Compound & Space group & Case & Theory & Remark & Energy of substitution [eV] \\
\hline
tetragonal Si4CGe3 & P-4m2, no. 115 & P-on-Ge substitution (PGe) (site 1 of 2), 1 in every 12 substituted & DFT (PBEsol) & - & -0.50 \\
TiNbFe4 & F-43m & Cu substituting for Fe, 1 in 16 & DFT (PBEsol) & - & 0.60 \\
InAsS & P21/m & Si substituting for As, 1 in 8 & DFT-LDA & doubtful: it includes the strain energy of another functional's geometry & 0.64 \\
CaLa4Te5 & I4/m & I substituting for Te (next to 1 Ca and 5 La), 1 in 15 & DFT (PBEsol) & - & 0.75 \\
HfGeSi2O8 & Cmm2 & N substituting for O (next to 1 Ge, 1 Hf and 1 Si), 1 in 16 & DFT (PBEsol) & - & 4.78 \\
orthorhombic PdTl2Cl3Br & Amm2, no. 38 & Te-on-Br substitution (TeBr), 1 in every 4 substituted & HSE06 hybrid DFT & doubtful: it includes the strain energy of another functional's geometry & 1.90 \\
monoclinic AlGaSc2N4 & P2/m, no. 10 & In-on-Al substitution (InAl), 1 in every 4 substituted & SCAN & doubtful: it includes the strain energy of another functional's geometry & 3.53 \\
MgScCrS4 & Imma & Hf substituting for Sc, 1 in 4 & DFT-LDA & doubtful: it includes the strain energy of another functional's geometry & 1.04 \\
rhombohedral GeBi2Te4 & R-3m, no. 166 & Ca-on-Bi substitution (CaBi), 1 in every 8 substituted & DFT (PBEsol) & doubtful: it includes the strain energy of another functional's geometry & -1.96 \\
tetragonal ordered Ge0.2Si0.8 & I4_1/a, no. 88 & P-on-Ge substitution (PGe), 1 in every 8 substituted & DFT (PBEsol) & - & 0.20 \\
hexagonal CuPtBa2Sb2 & P-6m2, no. 187 & Sn-on-Sb substitution (SnSb) (next to 3 Pt), 1 in every 8 substituted & HSE06 hybrid DFT & - & 1.04 \\
enargite-type Cu3PSe4 & - & I-on-Se substitution (ISe) (site 3 of 3), 1 in every 16 substituted & PET-MAD-S 1.6 (machine-learned potential) & - & 0.74 \\
cubic ordered TaW0.5Mo0.5 & Fm-3m, no. 225 & Mn-on-Mo substitution (MnMo), 1 in every 8 substituted & MS1 & doubtful: it includes the strain energy of another functional's geometry & 0.17 \\
monoclinic Tl2ScSbTe4 & P2/m, no. 10 & Pb-on-Tl substitution (PbTl) (site 1 of 2), 1 in every 8 substituted & r2SCAN+rVV10 & - & 0.60 \\
Cr2GaC MAX phase & P63/mmc & Pb substituting for Ga, 1 in 8 & r2SCAN meta-GGA & doubtful: the cells may be in different spin or electronic states, so their differences needn't come from the stated change & 0.14 \\
rhombohedral NaBS2 & R-3c, no. 167 & Se-on-S substitution (SeS) (2-fold site), 1 in every 24 substituted & DFT (PBEsol) & - & 0.71 \\